{"formula": "amorphous SiO2 with 4.1 OH per nm²", "case": "reaction O-H* + SiH2(NEt2)2 → O-SiH2(NEt2)* + HNEt2 (SiH2(NEt2)2 = bis(diethylamino)silane), 1.45 nm² cell, gas at 10 Pa", "xc": "transition-state theory on HSE06-D3(BJ)//r2SCAN+rVV10", "remark": "r2SCAN+rVV10 missed its lab check on sticking probabilities; one patch of a glass that a learned potential made; the reference surface relaxed to a lower form; the slab has a lower form", "Arrhenius activation energy of the reaction from the adsorbed state (250 °C) [eV]": 0.45, "log10 of the rate constant of the reaction from the adsorbed state in s⁻¹ (250 °C)": 7.1, "log10 of the reverse rate constant in s⁻¹ (250 °C)": 4.2, "log10 of the reaction probability per collision (250 °C)": -1.3}